DFT results

crystal	symmetry	system	theory	vacuum work function [eV]
TaPt3	Pmmn	(021) facet	DFT (r2SCAN)	5.10
TiCrAs2	P-3m1	(10-10) facet	DFT (r2SCAN)	5.04